DFT results

Task: estimate the LDA result for a 5-layer stack of WS2 in AbA BaB CbC BaB AbA stacking (site order: bottom to top, uppercase = anion) (remark: not checked against measurements).
Answer: V_2 − V_1 (mean electrostatic potential at each layer's atoms, layers numbered from the bottom) 13.0 mV, V_3 − V_2 (mean electrostatic potential at each layer's atoms, layers numbered from the bottom) 78.4 mV, V_4 − V_3 (mean electrostatic potential at each layer's atoms, layers numbered from the bottom) -78.4 mV and V_5 − V_4 (mean electrostatic potential at each layer's atoms, layers numbered from the bottom) -13.0 mV

Task: estimate the DD-PBE0 on HSE06 geometries result for Al on Ga's site next to interstitial N in wurtzite GaN (P63mc) (charge +2, spin 1/2, about C1 symmetry, nucleus: Ga with 4 N at 1.92 to 1.97 Å, 5.36 Å from the atom with the most spin).
Answer: ⁶⁹Ga nuclear quadrupole coupling eQV_zz/h -9.47 MHz and atomic spin population (Voronoi partitioning) 0.002 electrons

Task: estimate the scalar-relativistic LDA result for an isolated neutral Li–K atom pair (lowest state found, referenced to the free atoms) (remark: not checked against measurements).
Answer: potential energy of interaction with the atoms 0.25 Å apart 948.6 eV, potential energy of interaction with the atoms 0.3 Å apart 653.2 eV, potential energy of interaction with the atoms 0.35 Å apart 460.6 eV, potential energy of interaction with the atoms 0.4 Å apart 332.1 eV, potential energy of interaction with the atoms 0.45 Å apart 245.4 eV and potential energy of interaction with the atoms 0.5 Å apart 186.0 eV

Task: estimate the r2SCAN+rVV10 result for a single Re adatom on freestanding graphene with a four-atom hole (one C and its three neighbours) passivated by one H per rim atom (6 rim atoms) (at its landing site) (remark: this method missed its lab check).
Answer: distance from the sheet's mid-plane 1.32 Å